* TiNb$_{5}$Mo$_{6}$ (Immm, no. 71), Nb$_{Mo}$ (q = 0) center (next to 6 Nb and 2 Ti), calculated in a cell of 24 atoms: r²SCAN mean outward shift of the defect site's first shell of neighbours 0.036 Å, largest shift of a host atom 0.046 Å
* ordered Hf$_{0.5}$Ti$_{0.5}$Te$_{2}$ (P-3m1, no. 164), As$_{Te}$ center (site 2 of 4), 1-in-24 replacement: r2SCAN+D3(BJ) lattice constant a 3.876 Å, lattice constant c 26.19 Å, mean distance from the doped site to its 3 nearest neighbours 2.519 Å, change in volume per atom -0.798 %
* CaMoO4 (I41/amd), neutral O vacancy, 48-atom cell, from the pure elements: GGA-PBEsol defect formation energy 5.16 eV
* ordered SnS$_{1.25}$Te$_{0.75}$ (P3m1, no. 156), S$_{i}$ (q = 0) center, supercell size: 36 atoms, reference: pure elements: r2SCAN+D3(BJ)+SOC (remark: doubtful: it includes the strain energy of another functional's geometry) defect formation energy 0.28 eV
* Al5P2As2Sb (Cm): r²SCAN lattice constant a 13.34 Å, lattice constant b 4.025 Å, lattice constant c 9.864 Å
* Zr$_{7}$CrN$_{8}$ (R-3m, no. 166), V$_{Zr}$ (q = 0) center (site 1 of 4), calculated in a cell of 48 atoms: PBEsol+DMFT largest lasting moment of a d shell in the paramagnet 2.459 μB, largest instantaneous moment of a d shell 2.786 μB
* Ca2AgIn (Fm-3m): r²SCAN lowest optical phonon at the zone centre (negative if imaginary) 52.88 cm⁻¹
* In3Se4, sheet: r²SCAN density of states within about 0.4 eV of the Fermi level 0.174 states/eV per atom